DFT results

Within GGA-PBE, cubic Pd2LiBi(110) surface in No. 225 (4.6 Å thick film) is found to have a calculated bandgap energy of 0.00 eV.
cubic Tl2SnCl6(111) surface in No. 225 (5.9 Å thick film) was studied in GGA-PBE, where its calculated bandgap energy equals 2.78 eV.